First-principles data

## rhodium germanide (RhGe₄) in P3₁21, no. 152
r2SCAN results
ρλ product along the least favorable axis: 46.2 ×10⁻¹⁶ Ω m²

## Fe₂Ni intermetallic in C2/m, no. 12
r2SCAN results
ρλ product along the least favorable axis: 10.2 ×10⁻¹⁶ Ω m²
spin polarization P of the electric current: 72 %

## Nb₂V₂Mo₃ intermetallic in C2/m, no. 12
r2SCAN results
ρλ product along the least favorable axis: 11.2 ×10⁻¹⁶ Ω m²

## gold germanide (Au₂Ge₃) in P6₃/mmc, no. 194
r2SCAN results
ρλ product along the least favorable axis: 13.2 ×10⁻¹⁶ Ω m²

## Zr₈C₄N₃ in C2/m, no. 12
r2SCAN results
ρλ product along the least favorable axis: 24.0 ×10⁻¹⁶ Ω m²

## YNi5P2 in Immm
r2SCAN results
ρλ product along the least favorable axis: 17.1 ×10⁻¹⁶ Ω m²
spin polarization P of the electric current: 36 %

## NiPS in P2₁/c, no. 14
r2SCAN results
ρλ product along the least favorable axis: 27.8 ×10⁻¹⁶ Ω m²
spin polarization P of the electric current: 65 %

## Ni₂CuZn₉ intermetallic in P-1, no. 2
r2SCAN results
ρλ product along the least favorable axis: 13.2 ×10⁻¹⁶ Ω m²

## Ca₃PdAg₂ intermetallic in P4/mmm, no. 123
r2SCAN results
ρλ product along the least favorable axis: 14.3 ×10⁻¹⁶ Ω m²

## titanium nickel phosphide (Ti₃Ni₄P₄) in Pm, no. 6
r2SCAN results
ρλ product along the least favorable axis: 98.3 ×10⁻¹⁶ Ω m²

## thulium rhodium boride (TmRh₃B₂) in P6/mmm, no. 191
r2SCAN results
ρλ product along the least favorable axis: 30.0 ×10⁻¹⁶ Ω m²

## calcium aluminum phosphide (Ca₃Al₃P) in P2₁/m, no. 11
r2SCAN results
ρλ product along the least favorable axis: 186 ×10⁻¹⁶ Ω m²

## chromium tetraboride (CrB₄) in Pnnm, no. 58
r2SCAN results
ρλ product along the least favorable axis: 114 ×10⁻¹⁶ Ω m²

## LaCu5Ga2 in Immm
r2SCAN results
ρλ product along the least favorable axis: 16.1 ×10⁻¹⁶ Ω m²

## tantalum ruthenium arsenide (Ta₂Ru₅As) in Pbam, no. 55
r2SCAN results
ρλ product along the least favorable axis: 31.5 ×10⁻¹⁶ Ω m²

## Ag5Al in P-62m
r2SCAN results
ρλ product along the least favorable axis: 12.0 ×10⁻¹⁶ Ω m²

## Mg₅Ga₆ intermetallic in P6₃/mcm, no. 193
r2SCAN results
ρλ product along the least favorable axis: 23.0 ×10⁻¹⁶ Ω m²

## lanthanum magnesium iron carbide (La₂MgFeC) in P4/mmm, no. 123
r2SCAN results
ρλ product along the least favorable axis: 32.7 ×10⁻¹⁶ Ω m²

## V2Co3Rh3 in Pmmm
r2SCAN results
ρλ product along the least favorable axis: 13.3 ×10⁻¹⁶ Ω m²
spin polarization P of the electric current: -40 %

## yttrium silicide (Y₅Si₃) in I4/mcm, no. 140
r2SCAN results
ρλ product along the least favorable axis: 41.1 ×10⁻¹⁶ Ω m²
spin polarization P of the electric current: 9 %

## scandium nickel germanide (Sc₅Ni₄Ge₆) in Immm, no. 71
r2SCAN results
ρλ product along the least favorable axis: 60.5 ×10⁻¹⁶ Ω m²

## Ba₂AuIn₃Al₄ intermetallic in P-4m2, no. 115
r2SCAN results
ρλ product along the least favorable axis: 47.0 ×10⁻¹⁶ Ω m²

## Ni₉Zn₂Ga intermetallic in P4/mmm, no. 123
r2SCAN results
ρλ product along the least favorable axis: 12.4 ×10⁻¹⁶ Ω m²
spin polarization P of the electric current: 26 %

## Y₂Ni₂Cu intermetallic in C2/c, no. 15
r2SCAN results
ρλ product along the least favorable axis: 27.8 ×10⁻¹⁶ Ω m²

## Ba₇Pt₅ intermetallic in C2/m, no. 12
r2SCAN results
ρλ product along the least favorable axis: 45.9 ×10⁻¹⁶ Ω m²

## Sc₂Zr₄Ti intermetallic in R3m, no. 160
r2SCAN results
ρλ product along the least favorable axis: 35.1 ×10⁻¹⁶ Ω m²
spin polarization P of the electric current: -3 %

## Ca₂Pd₃Sn intermetallic in R-3m, no. 166
r2SCAN results
ρλ product along the least favorable axis: 29.5 ×10⁻¹⁶ Ω m²

## lanthanum palladium zinc germanide (La₂Pd₄ZnGe₃) in P-4m2, no. 115
r2SCAN results
ρλ product along the least favorable axis: 27.2 ×10⁻¹⁶ Ω m²

## yttrium platinum antimonide (YPt₅Sb) in P4/mmm, no. 123
r2SCAN results
ρλ product along the least favorable axis: 51.9 ×10⁻¹⁶ Ω m²

## lead bismuth oxide (PbBi₆O₁₂) in R-3, no. 148
r2SCAN results
ρλ product along the least favorable axis: 67.4 ×10⁻¹⁶ Ω m²
spin polarization P of the electric current: -85 %

## calcium manganese rhodium phosphide (Ca₂MnRh₄P₃) in P-4m2, no. 115
r2SCAN results
ρλ product along the least favorable axis: 82.7 ×10⁻¹⁶ Ω m²

## zirconium triiodide (ZrI₃) in P6₃/mcm, no. 193
r²SCAN+rVV10 results
ρλ product along the least favorable axis: 166 ×10⁻¹⁶ Ω m²